Computed values

formula  space group  case  functional  result
Rb2O2H2SeCl4  Cmc2_1, #36  -  r2SCAN  refractive index for light polarized along the a axis 1.797; refractive index for light polarized along the b axis 1.806; index of refraction for c-polarized light 1.583
PbFe3(P2O7)2  P2_1/c, #14  -  r²SCAN+U and HSE06  electronic dielectric constant 3.12; ionic contribution to the dielectric constant 9.05; refractive index 1.77; birefringence 0.031; optical reflectivity at photon energies below E_g 0.077; electronic part of the polarisability (α_el) 26.0 Å³ per formula unit
Y2MoO5  Pnma  at 600 K  r²SCAN+U  cubic force at classical thermal amplitudes (% of harmonic) 17; four-phonon percentage of the total scattering rate of heat-carrying phonons 6; tunnelling contribution as a percentage of thermal conductivity 19
Ba2SrTe3  P-3m1, #164  electrons  r²SCAN with spin–orbit coupling  maximum power factor per unit relaxation time (PF/τ) at room temperature 10 ×10¹⁰ W/(m K² s); maximum power factor per unit relaxation time (PF/τ) at 600 K 28 ×10¹⁰ W/(m K² s); maximum power factor per unit relaxation time (PF/τ) at 900 K 48 ×10¹⁰ W/(m K² s)